Q: What does ωB97M-V/C-PCM//B3LYP-D4 give for the aqueous cleavage of the Si-O bond of Si(OCH3)2(CH2OC(O)(C(CH3)(=CH2)))-OCH3 by OH⁻ (associative pathway, 3 additional explicit waters, etchant concentration 1 mol/L) (remark: this method missed its lab check)?
A: The Gibbs energy barrier at 25 °C (largest rise from the reactants or any minimum reached first) is 56.0 kJ/mol and the log10 of the Eyring rate per bond in s⁻¹ (25 °C, 1 mol/L of etchant) is 3.0.

Q: What does G0W0 from r2SCAN + r2SCAN+rVV10 relaxation energies give for Mn on Mo's site in 2H-MoS2 (space group P63/mmc) (remark: a lower state may be missing; less sure for a partly filled d or f shell; not converged with the cell's size; not checked against measurements)?
A: The transition level above valence band (+1/0) is 0.34 eV.

Q: What does ωB97M-V//ωB97X-D3(BJ) give for gas-phase elimination of an atomic hydrogen anion from SbHF2⁻ to leave SbF2 (remark: not checked against measurements)?
A: The dissociation energy at 0 K is 3.02 eV.

Task: estimate the scalar-relativistic CCSD(T) result for an isolated pair of neutral F and La atoms (lowest electronic state found, head-on collision, by centre-of-mass energy) (remark: not checked against measurements).
Answer: distance of closest approach (at 1 eV) 1.464 Å, distance of closest approach (at 3 eV) 1.419 Å, distance of closest approach (at 10 eV) 1.308 Å, distance of closest approach (at 30 eV) 1.143 Å, distance of closest approach (at 100 eV) 0.930 Å and distance of closest approach (at 300 eV) 0.723 Å

Task: estimate the HSE06-D3(BJ)//r2SCAN+rVV10 result for the reaction C6H5S* + H* → PhSH at a full inhibitor layer of benzenethiol (bound by PhSH + NH2* → C6H5S* + NH3; 3.4 per nm²) on amorphous Si3N4 with surface densities of 4.3 NH2 and 4.3 NH per nm² (1.16 nm² periodic slab model) (remark: r2SCAN+rVV10 missed its lab check on layers' densities and losses; from a constrained structure, not a true saddle; its edge-sharing tetrahedra may be unusually reactive; one patch of a glass that a learned potential made; the slab has a lower form).
Answer: activation barrier 3.06 eV

Q: What does a collision-limit estimate on r2SCAN-D4//PBE0-D3(BJ) give for the gas-phase reaction Ru(PhEt)(C4H6) → Ru(PhEt) + butadiene (C4H6: butadiene, PhEt: ethylbenzene) (remark: not checked against measurements)?
A: The log10 of an upper bound on the high-pressure rate constant in s⁻¹ (200 °C) is -18.7, the log10 of an upper bound on the high-pressure rate constant in s⁻¹ (300 °C) is -11.8 and the log10 of an upper bound on the high-pressure rate constant in s⁻¹ (400 °C) is -7.0.

Task: estimate the transition-state theory on RPBE result for a single Mo adatom on Co(0001) with Pb in a quarter of its top layer (remark: not checked against measurements; the adatom is metastable, as it's lower once it enters or rearranges the surface; the added element's arrangement is assumed; the prefactor is assumed, and may be tenfold off).
Answer: rate per path of exchange with a surface atom (25 °C) 6.2e-05 s⁻¹, rate per path of exchange with a surface atom (100 °C) 0.14 s⁻¹, rate per path of exchange with a surface atom (250 °C) 880 s⁻¹ and rate per path of exchange with a surface atom (400 °C) 110000 s⁻¹

Q: What does rev-vdW-DF2 give for SiMe3(NEt2) adsorbed on bare W(110) (coverage 0.88 per nm², intact) (remark: the same calculation in r2SCAN+rVV10 missed its lab check)?
A: The adsorption energy (negative if bound) is -0.93 eV.

Q: What does DFT-HSE06 give for interstitial H in amorphous InGaZnO4 (cooled at 270 K/ps) (168-atom sample no. 5, Fermi level at the conduction band minimum, against ½H2) (remark: a learned potential made the glass; not checked against measurements; includes a lasting rearrangement of the glass)?
A: The formation energy at the most stable site (charge -1, as a hydroxyl beside two trapped electrons) is -1.07 eV.

Q: What does r2SCAN with HSE06 band edges give for Ti on Ga's site in zinc-blende GaP (space group F-43m) (in the growth that favours it most, with chemical potentials relative to the elements of -1.6 eV for Ti and 0 eV for Ga) (remark: not checked against measurements)?
A: The formation energy with Fermi level at valence band top (charge +1) is 1.18 eV, the formation energy with Fermi level at valence band top (charge 0) is 2.01 eV, the formation energy with Fermi level at valence band top (charge -1) is 3.56 eV, the formation energy with Fermi level at valence band top (charge -2) is 6.30 eV and the formation energy with Fermi level in mid gap is 2.01 eV.

Task: estimate the a collision-limit estimate on CCSD(T)//PBE0-D3(BJ) with Lindemann falloff result for the gas-phase reaction CH3NCH2 → CH2N + CH3 (remark: not checked against measurements).
Answer: log10 of an upper bound on the rate constant in s⁻¹ (300 °C, in 100 Pa of N2) -10.9

Q: What does RPBE ΔSCF on r2SCAN+rVV10 geometries give for an N atom (bonded to 3 Si) of intact adsorbed trisilylamine on Ru(0001) with one hcp-bound O atom per four top-layer Ru atoms (2×2 periodicity) (θ = 0.99 nm⁻²) (remark: not checked against measurements; at best metastable, as a reacted form is lower)?
A: The core-level N 1s binding-energy shift (relative to N bonded to 3 Si in gaseous SiH3(NSi2H6), after adding the adsorbate-free surface's work function) is -0.86 eV.

Q: What does DFT-r2SCAN give for an O atom (bonded to 1 In and 3 Zn; 2.86 Å from the defect) at an O vacancy holding one H (charge +1; as H on metal; the missing O was bonded to 4 Zn; nearest metals Zn at 1.8 Å, Zn at 1.8 Å, Zn at 2.4 Å, Zn at 2.9 Å and Zn at 3.1 Å) in a-InZnO (In:Zn = 1:5) (remark: not checked against measurements; a learned potential made the glass; without the cell's charged background, about 0.2 eV higher per unit of positive charge; with the core hole its sign may differ)?
A: The initial-state O 1s binding-energy shift (relative to its element's mean in the defect-free film) is 0.28 eV and the initial-state O 1s binding-energy shift (relative to the same atom without the defect) is -0.37 eV.

Q: What does rev-vdW-DF2 give for Mo(CH2CHCH2)Cp(CO) adsorbed on Mo(111)?
A: The longest C-C bond length within the adsorbate is 1.46 Å and the C-O bond length within the adsorbate is 1.32 Å.

Task: estimate the DFT-HSE06 result for aluminum-site yttrium (YAl) in alpha-aluminium oxide (lowest-energy configuration for each charge state) (remark: the supercell may bias an open shell's anisotropy; not checked against measurements).
Answer: slope of the formation energy with tensile biaxial strain in the (001) plane (charge +1, Fermi level at the valence band top) -339 meV/%, slope of the formation energy with tensile strain under uniaxial stress along [100] (charge +1, Fermi level at the valence band top, minimum over orientations) -143 meV/% and slope of the formation energy with tensile strain under uniaxial stress along [100] (charge +1, Fermi level at the valence band top, maximum over orientations) -95 meV/%

Q: What does harmonic transition-state theory on RPBE//rev-vdW-DF2 give for the H-elimination step cyclo[CH(SiH3)CHCHCHCH]* → cyclo[CH(SiH2)CHCHCHCH]* + H* on a NiSi(111) slab with Ni/Si termination (remark: no saddle, as the path falls straight to the products)?
A: The log10 of the forward rate constant in s⁻¹ (200 °C) is 7.0, the log10 of the forward rate constant in s⁻¹ (300 °C) is 8.1, the log10 of the forward rate constant in s⁻¹ (400 °C) is 8.8, the log10 of the backward rate constant in s⁻¹ (300 °C, per site at unit coverages) is 2.9 and the log10 of the reaction probability per collision from the gas (300 °C) is -6.8.

Task: estimate the optB86b-vdW on r2SCAN geometries result for nitrogen-site aluminum (AlN) in N5Ta4 (space group I4/m) (lowest-energy inequivalent site) (remark: not checked against measurements).
Answer: solution energy (against bulk Al and N2) 2.91 eV

Q: What does RPBE on r2SCAN geometries give for Pt_Ir at the (111) CTB in Ir (iridium) (space group Fm-3m) (remark: not checked against measurements)?
A: The segregation energy (on the site nearest the fault plane, negative if bound) is -0.031 eV.

Task: estimate the optB88-vdW//rev-vdW-DF2 result for the reaction Ni(CO)4* → Ni(CO)3* + CO* on Al/Ni-terminated NiAl(110) precovered with 6.4 CO per nm² (periodic surface cell of 0.94 square nanometres) (remark: the same calculation in rev-vdW-DF2 missed its lab check on clean surfaces' barriers; any barrier to entering the layer is left out).
Answer: energy of the transition state relative to the gas-phase reactant -0.03 eV

Q: What does DFT-HSE06 give for substitutional N on the O site in amorphous In-Ga-O (In:Ga = 1:1) (O site, original bond lengths 1.81 Å (Ga), 2.05 Å (In), 2.21 Å (In)) (remark: a learned potential made the glass; not checked against measurements, and a related check on crystals missed; one site in one model)?
A: The transition level above valence band (+1/-1) is 1.81 eV.

Q: What does transition-state theory with Eckart tunneling on PW6B95-D3(BJ)//ωB97X-D3(BJ) give for the gas-phase reaction Si(CH3)2(N(CH3)2)2 + SiH(OSiH3)3 → SiH(CH3)2(N(CH3)2) + Si(OSiH3)3(N(CH3)2) (second reactant: a molecular model of a hydride; surface modeled: silica) (remark: not checked against measurements)?
A: The log10 of the rate constant in cm³ molecule⁻¹ s⁻¹ (100 °C, high-pressure limit) is -30.9, the log10 of the rate constant in cm³ molecule⁻¹ s⁻¹ (200 °C, high-pressure limit) is -28.0, the log10 of the rate constant in cm³ molecule⁻¹ s⁻¹ (300 °C, high-pressure limit) is -26.1 and the log10 of the rate constant in cm³ molecule⁻¹ s⁻¹ (400 °C, high-pressure limit) is -24.8.

Q: What does rev-vdW-DF2 give for the reaction Cu(P(CH3)3)(Cp)* → Cu(Cp)* + P(CH3)3* on Al-terminated θ-CuAl2(001) (remark: this method missed its lab check)?
A: The activation barrier from the adsorbed reactant is 0.35 eV and the energy of the transition state relative to the gas-phase reactant is -1.41 eV.

Task: estimate the DD-r2SCAN result for a substitutional tin atom complexed with a lattice vacancy (SnSi–VSi) in diamond cubic silicon (overall spin moment 2 μB when the defect charge is 0, 1 μB when it is -1) (remark: it has rearranged away from the named sites; the spin is unsure; such values missed their lab check).
Answer: emission width at 0 K (electron capture at charge 0) 0.08 eV and emission width at 0 K (hole capture at charge -1) 0.08 eV

Q: What does LAK + Landauer transport give for the Σ37 (743)[-111] symmetric tilt grain boundary in CsCl-type IrAl (remark: the same calculation in r2SCAN missed its lab check on pure metals' clean boundaries; may depend on the cell's size; may not be converged)?
A: The specific resistance is 8.37 fΩ m², the mean electron reflection probability is 70.3 % and the Landauer conductance per area is 0.08399 ×10¹⁵ S/m².

Task: estimate the a collision-limit estimate on ωB97M(2)//PBE0-D3(BJ) result for the gas-phase reaction CuCp(N2) → CuCp + N2 (remark: not checked against measurements).
Answer: log10 of an upper bound on the high-pressure rate constant in s⁻¹ (200 °C) 2.9, log10 of an upper bound on the high-pressure rate constant in s⁻¹ (300 °C) 5.4 and log10 of an upper bound on the high-pressure rate constant in s⁻¹ (400 °C) 7.2

Task: estimate the optB88-vdW//rev-vdW-DF2 result for CH3NH2_ad → CH2NH2_ad + H_ad on TiSi2(021) (C49 phase, Si termination, axes b > c > a) (remark: not checked against measurements).
Answer: reaction energy (each species adsorbed separately) -0.42 eV

Task: estimate the ωB97M-V//ωB97X-D3(BJ) result for the gas-phase dissociative ionization e⁻ + ZrCp → Zr + Cp⁺ + 2 e⁻ (remark: not checked against measurements; a ground state's spin is unsure; an atom's spin-orbit lowering may be too small).
Answer: thermochemical threshold energy at 0 K 12.30 eV

Task: estimate the LAK + Boltzmann transport with a constant mean free path result for NiPPd (space group P-62m) (r2SCAN-optimized geometry) (remark: the same calculation in r2SCAN missed its lab check; a component's sign depends on the scattering that is assumed).
Answer: ordinary weak-field Hall coefficient at 295 K (negative if electron-like) (field along a) 0.770 ×10⁻¹⁰ m³/C, ordinary weak-field Hall coefficient at 295 K (negative if electron-like) (field along c) 0.199 ×10⁻¹⁰ m³/C and ordinary weak-field Hall coefficient at 295 K (negative if electron-like) (averaged over directions) 0.580 ×10⁻¹⁰ m³/C

Task: estimate the rev-vdW-DF2 result for Ti(HN(CH3)2)(N(CH3)2)2Cp(NH) adsorbed on N/Ti-terminated TiN(100).
Answer: net Bader charge on the adsorbate -0.95 e, work function change on adsorption (one adsorbate per 1.34 nm²) -0.21 eV and highest harmonic wavenumber of the adsorbate 3424 cm-1

Q: What does r2SCAN+rVV10 with HSE06 band edges give for sulfur-site germanium (GeS) in 1T-hafnium disulphide (optimal growth conditions for doping, Ge at 0 eV and S at -1.72 eV on a chemical-potential scale where the pure elements are 0) (remark: not converged with the cell's size; not checked against measurements)?
A: The formation energy with Fermi level at valence band top (charge +4) is -1.69 eV and the formation energy with Fermi level at valence band top (charge +3) is -0.15 eV.

Task: estimate the r2SCAN+rVV10 result for one triplet O2 molecule in phosphosilicate glass with one P to eight Si (modelled as Si32P4O74) (at one cell's bottleneck, centred 2.11 Å from the nearest atom of the undisturbed glass, closest contact O to O 2.49 Å, at the transition state) (remark: the glass is a bond-switching model; the search can miss sites where the gas takes an electron or reacts).
Answer: harmonic wavenumber of the guest with the glass held still (highest mode) 1630 cm-1, harmonic wavenumber of the guest with the glass held still (2nd highest mode) 260 cm-1, harmonic wavenumber of the guest with the glass held still (3rd highest mode) 240 cm-1, harmonic wavenumber of the guest with the glass held still (4th highest mode) 130 cm-1 and harmonic wavenumber of the guest with the glass held still (5th highest mode) 80 cm-1

Q: What does LAK on r2SCAN geometries give for an O atom (bonded to 1 In and 2 Ga at 1.83 to 2.10 Å) in a-InGaO (In:Ga = 1:5) (melt-quench model no. 2, without defects) (remark: such values missed their lab check; a learned potential made the glass; the sign means little, as η is near 1)?
A: The quadrupole coupling C_Q of ¹⁷O is 4.00 MHz.